| Formula | Symmetry | Functional | Reflectance (450 nm) [%] | Reflectance (550 nm) [%] | Reflectance (633 nm) [%] | Reflectance (650 nm) [%] |
|---|---|---|---|---|---|---|
| Sc3Ni4Zn | R-3m | DFT-r2SCAN | 39 | 41 | 48 | 49 |
| CrAlB | Cmcm | DFT-r2SCAN | 46 | 50 | 52 | 52 |
| TiNbPtAl | Pmmm | DFT-r2SCAN | 51 | 52 | 59 | 61 |
| MnNiPdGa | F-43m | DFT-r2SCAN | 45 | 45 | 48 | 49 |
| Zr6VGa2 | P-62m | DFT-r2SCAN | 48 | 54 | 57 | 57 |
| Cu3Se8 | R-3 | DFT-r2SCAN | 37 | 26 | 21 | 23 |
| MoRu7 | P-6m2 | DFT-r2SCAN | 70 | 69 | 68 | 68 |
| Ti5GaAs2 | I4/mcm | DFT-r2SCAN | 44 | 49 | 52 | 53 |
| PtZn8Ga2 | C2/m | DFT-r2SCAN | 75 | 73 | 74 | 74 |
| Ti3Ru2Rh | P4/mmm | DFT-r2SCAN | 59 | 54 | 54 | 54 |
| Zr2Co5B4 | Fmmm | DFT-r2SCAN | 49 | 51 | 56 | 57 |
| Mg3Ag6Ga2 | C2/m | DFT-r2SCAN | 74 | 72 | 72 | 73 |
| BaYAu2Ge2 | P-3m1 | DFT-r2SCAN | 39 | 49 | 54 | 53 |
| LaMgSn | P63/mmc | DFT-r2SCAN | 46 | 47 | 52 | 52 |
| SrAg6Al4 | P-6m2 | DFT-r2SCAN | 64 | 66 | 71 | 72 |
| Zn7In | Fm-3m | DFT-r2SCAN | 78 | 83 | 96 | 96 |